Simulation summary

HSE06 predicts that the (10-10) surface of Hf2AlB6 (space group P6/mmm) (9.2 Å film) has a work function Φ of 4.31 eV.
HSE06 predicts that the (10-10) surface of Hf3Zr3GaSb2 (space group P-62m) (slab thickness = 6.5 Å) has a work function Φ of 3.82 eV.
HSE06 predicts that the (11-20) surface of Ti2AlC (space group R3m) (slab thickness = 4.5 Å) has a work function Φ of 3.50 eV.
r2SCAN gives the (0001) surface of AgIn12Bi6 (space group R-3) (slab thickness = 9.2 Å) a work function Φ of 3.85 eV.
HISS gives the (100) surface of Sc4SbTe3 (space group I4/mmm) (slab thickness = 5.8 Å) a work function Φ of 3.54 eV.
r2SCAN+D3(BJ) gives the (001) surface of Ti4C2O (space group C2/m) (slab thickness = 4.6 Å) a work function Φ of 4.69 eV.
r2SCAN gives the (100) surface of PdNiGeSi (space group Pmn21) (slab thickness = 6.7 Å) a work function Φ of 4.61 eV.
r2SCAN gives the (001) surface of TaV5W6 (space group Immm) (slab thickness = 19.6 Å) a work function Φ of 4.86 eV.
LDA gives a nanosheet of HfSTe (space group P2/m) (1 layer thick) a work function Φ of 5.25 eV.
LDA gives the (110) surface of ZrRhAs (space group F-43m) (slab thickness = 10.7 Å) a work function Φ of 4.20 eV.
PBEsol predicts that the (101) surface of V2Pt (space group I4/mmm) (slab thickness = 12.9 Å) has a work function Φ of 4.50 eV.
r2SCAN predicts that the (110) surface of Au5Zn2Ga2 (space group C2/m) (slab thickness = 7.8 Å) has a work function Φ of 4.73 eV.
PBEsol predicts that the (110) surface of AgCuSn (space group F-43m) (slab thickness = 10.7 Å) has a work function Φ of 4.55 eV.
r2SCAN predicts that a film with its surfaces parallel to the (11-20) planes of TiAgIn (~9 Å thick) has a work function Φ of 4.49 eV.
TM gives the (110) surface of CuAlGe (space group F-43m) (slab thickness = 4.1 Å) (remark: doubtful) a work function Φ of 4.46 eV.
r2SCAN gives the (10-10) surface of Sc4PtNi2Au (space group R-3m) (slab thickness = 5.3 Å) a work function Φ of 3.38 eV.
TASK gives the (100) surface of Cu7Al3 (space group C2/m) (19.2 Å film) a work function Φ of 4.03 eV.
WC gives the (110) surface of Ca4ZnAl (space group P4/mmm) (slab thickness = 10.4 Å) a work function Φ of 2.98 eV.
r2SCAN gives the (100) surface of TiIn (space group Pmma) (slab thickness = 9.7 Å) a work function Φ of 4.24 eV.
LDA predicts that the (100) surface of Ir4Al (space group I4/m) (slab thickness = 9.0 Å) has a work function Φ of 5.18 eV.
r2SCAN predicts that the (10-10) surface of AgF (space group P63/mmc) (slab thickness = 10.6 Å) (remark: doubtful) has a work function Φ of 5.32 eV.
r2SCAN gives the (11-20) surface of La2Ni3Ge (space group P-6m2) (8.2 Å film) a work function Φ of 3.53 eV.
LDA predicts that the (10-10) surface of Zr2Ga (space group P63/mmc) (slab thickness = 4.2 Å) has a work function Φ of 3.93 eV.
r2SCAN+SOC gives the (0001) surface of Pt2Au (space group P-3m1) (13.9 Å film) a work function Φ of 5.83 eV.
r2SCAN gives the (100) surface of CdSnZn2Te4 (space group C2/m) (slab thickness = 13.7 Å) a work function Φ of 4.58 eV.
HSE06 predicts that the (100) surface of FeCo5Ni12 (space group Cmmm) (slab thickness = 10.4 Å) has a work function Φ of 4.37 eV.
LDA predicts that the (10-10) surface of Y2RuIn3 (space group P63/mmc) (slab thickness = 15.0 Å) has a work function Φ of 3.59 eV.
BLYP predicts that the (101) surface of VMo4GeSi2 (space group I4/mcm) (10.8 Å film) has a work function Φ of 3.75 eV.
rev-vdW-DF2 predicts that a sheet of α-TiCl3 (space group R-3) (2 layers) has a work function Φ of 5.37 eV.
HISS gives a film with its surfaces parallel to the (110) planes of Mg4AgIn5 (~9 Å thick) a work function Φ of 4.08 eV.
LDA predicts that a neutral V vacancy in a sheet of VSe2H (48-atom cell) (remark: doubtful) has a work function Φ of 5.63 eV.
MGGAC gives the (100) surface of LaIrAl3 (space group I4mm) (6.4 Å film) a work function Φ of 3.81 eV.